Simulation summary

crystal & space group & case & theory & result \\
\hline
C2 Ge3 Si4 Sn1 & Cm & (001) biaxial strain, ε_∥ = +2%, ε_⊥ = 0 & MACE-MPA-0 (machine-learned potential) & strain energy 7.923 meV atom⁻¹; mean biaxial stress (tension positive) 3.349 GPa \\
AlP & R-3m & - & DFT (PBE) & isotropic shear modulus μ (Hill approximation) 43.45 GPa; E_Hill 109.0 GPa; C11 136.9 GPa; C12 44.23 GPa; C13 33.09 GPa \\